Computed values

clean (100)-oriented tungsten surface, one impact of a neutral 8 eV He atom, incident at 90° to the surface plane, undeflected path 1.87 Å from one W and 1.94 Å from a second, both in the topmost layer, target temperature 0 K, depth increasing inward from the highest host atom by r²SCAN molecular dynamics (remark: one trajectory, not a mean) -> lattice kinetic energy of the slab at time 22.8 fs 0.29 eV, lattice kinetic energy of the slab at time 27.9 fs 0.49 eV, lattice kinetic energy of the slab at time 32.1 fs 0.52 eV, lattice kinetic energy of the slab at time 35.8 fs 0.50 eV, lattice kinetic energy of the slab at time 42.8 fs 0.40 eV, lattice kinetic energy of the slab at time 46.3 fs 0.35 eV
clean Si(100) surface with the p(2×2) buckled-dimer reconstruction, one impact of a neutral 12 eV H atom, incident along the normal, aimed at a point 0.1 Å from the middle of the widest gap between the top atoms, on a line that passes 2.00 Å from Si 1.4 Å below the top and 0.10 Å from Si 2.7 Å below the top, slab at 0 K, depths below the host's highest atom, negative above it by r²SCAN molecular dynamics (remark: one trajectory, not a mean) -> lattice kinetic energy of the slab at time 0.2 fs 0.00 eV, lattice kinetic energy of the slab at time 1.5 fs 0.00 eV, lattice kinetic energy of the slab at time 2.8 fs 0.00 eV, lattice kinetic energy of the slab at time 4.1 fs 0.00 eV, lattice kinetic energy of the slab at time 5.4 fs 0.02 eV, lattice kinetic energy of the slab at time 6.4 fs 0.56 eV
graphite(0001), one impact of a neutral 36 eV Ar atom, incident along the normal, aimed at a point 0.1 Å from the highest C atom, on a line that passes 0.10 Å from C at the top and 1.36 Å from C at the top, slab at 0 K, depths below the host's highest atom, negative above it by r²SCAN molecular dynamics (remark: one trajectory, not a mean) -> lattice kinetic energy of the slab at time 64.4 fs 14.84 eV, lattice kinetic energy of the slab at time 77.8 fs 12.60 eV, lattice kinetic energy of the slab at time 88.6 fs 13.99 eV, lattice kinetic energy of the slab at time 99.2 fs 9.84 eV, lattice kinetic energy of the slab at time 139.9 fs 12.43 eV
bare Pt(111), one impact of a neutral 14.3 eV Xe atom, incident at 45° from the normal, on a line that passes 1.59 Å from Pt at the top and 1.69 Å from Pt at the top, slab at 0 K, depths below the host's highest atom, negative above it by r²SCAN molecular dynamics (remark: one trajectory, not a mean) -> lattice kinetic energy of the slab at time 1.3 fs 0.00 eV, lattice kinetic energy of the slab at time 16.5 fs 0.00 eV, lattice kinetic energy of the slab at time 30.6 fs 0.00 eV, lattice kinetic energy of the slab at time 44.8 fs 0.00 eV, lattice kinetic energy of the slab at time 59.1 fs 0.01 eV, lattice kinetic energy of the slab at time 74 fs 0.15 eV
fluorinated monoclinic HfO2(-111) surface with 18.3 F atoms per nm², one impact of a neutral 15 eV Ar atom, incident along the normal, aimed at a point 0.1 Å from the highest Hf atom, on a line that passes 0.54 Å from F 1.8 Å above the top and 0.10 Å from Hf at the top, slab at 0 K, depths below the host's highest atom, negative above it by r²SCAN molecular dynamics (remark: the total energy wasn't well conserved; one trajectory, not a mean) -> lattice kinetic energy of the slab at time 1.3 fs 0.00 eV, lattice kinetic energy of the slab at time 8.9 fs 0.00 eV, lattice kinetic energy of the slab at time 16.7 fs 0.10 eV, lattice kinetic energy of the slab at time 23.8 fs 2.04 eV, lattice kinetic energy of the slab at time 28 fs 4.76 eV, lattice kinetic energy of the slab at time 44.1 fs 5.94 eV
structurally reorganized variant of NH2- and NH-bearing amorphous Si3N4, one impact of a neutral 15 eV Ar atom, incident along the normal, aimed at a point 0.1 Å from the middle of the widest gap between the top atoms, on a line that passes 1.87 Å from H 2.1 Å below the top and 0.54 Å from N 3.1 Å below the top, slab at 0 K, depths below the host's highest atom, negative above it by r²SCAN molecular dynamics (remark: the total energy wasn't well conserved; one trajectory, not a mean; a learned potential made the glass) -> lattice kinetic energy of the slab at time 1.3 fs 0.00 eV, lattice kinetic energy of the slab at time 8.8 fs 0.00 eV, lattice kinetic energy of the slab at time 16.3 fs 0.01 eV, lattice kinetic energy of the slab at time 25.3 fs 0.63 eV, lattice kinetic energy of the slab at time 29.8 fs 2.36 eV, lattice kinetic energy of the slab at time 38.8 fs 5.92 eV
rearranged form of amorphous SiO2 with F, one impact of a neutral 5 eV H atom, incident along the normal, on a line that passes 0.56 Å from F 1.4 Å below the top and 0.92 Å from Si 2.3 Å below the top, slab at 0 K, depths below the host's highest atom, negative above it by r²SCAN molecular dynamics (remark: one trajectory, not a mean; a learned potential made the glass) -> lattice kinetic energy of the slab at time 0.3 fs 0.00 eV, lattice kinetic energy of the slab at time 2.3 fs 0.00 eV, lattice kinetic energy of the slab at time 4.4 fs 0.00 eV, lattice kinetic energy of the slab at time 6.7 fs 0.03 eV, lattice kinetic energy of the slab at time 8.6 fs 0.16 eV, lattice kinetic energy of the slab at time 10.3 fs 0.42 eV
bare Si0.5Ge0.5(100), with buckled dimers (p(2×2)), one impact of a neutral 25 eV Ar atom, incident along the normal, on a line that passes 0.80 Å from Ge at the top and 1.81 Å from Ge 1.5 Å below the top, slab at 0 K, depths below the host's highest atom, negative above it by r²SCAN molecular dynamics (remark: one trajectory, not a mean) -> lattice kinetic energy of the slab at time 1.2 fs 0.00 eV, lattice kinetic energy of the slab at time 7.1 fs 0.00 eV, lattice kinetic energy of the slab at time 13.1 fs 0.00 eV, lattice kinetic energy of the slab at time 19.2 fs 0.10 eV, lattice kinetic energy of the slab at time 26.2 fs 2.47 eV, lattice kinetic energy of the slab at time 28 fs 4.51 eV
initially bare Cu(111), after adding 9.1 Cl per nm², one impact of a neutral 50 eV Ar atom, incident along the normal, aimed at a point 0.1 Å from the middle of the widest gap between the top atoms, on a line that passes 0.09 Å from Cu 0.5 Å below the top and 1.39 Å from Cu 2.5 Å below the top, slab at 0 K, depths below the host's highest atom, negative above it by r²SCAN molecular dynamics (remark: the pseudopotentials make the closest collision's repulsion too high; one trajectory, not a mean) -> lattice kinetic energy of the slab at time 0.8 fs 0.00 eV, lattice kinetic energy of the slab at time 5 fs 0.00 eV, lattice kinetic energy of the slab at time 9.2 fs 0.00 eV, lattice kinetic energy of the slab at time 13.4 fs 0.00 eV, lattice kinetic energy of the slab at time 17.8 fs 0.60 eV, lattice kinetic energy of the slab at time 20.9 fs 12.93 eV